First-principles data

[DFT (PBEsol)] interface diffusion of Bi along the Cu(111)‖3C-SiC(111) coincidence interface (Si-terminated 3C-SiC), matched at 13:9 surface cells, rotated by 13.9°, SiC strained by -1.4% and -1.4% (remark: the same calculation in r2SCAN missed its lab check; an idealized interface): substitutional Bi energy relative to the most stable Bi site there = 0.00 eV, excess energy of the Bi_Cu–V_Cu defect complex over the most favorable Bi state there = 0.61 eV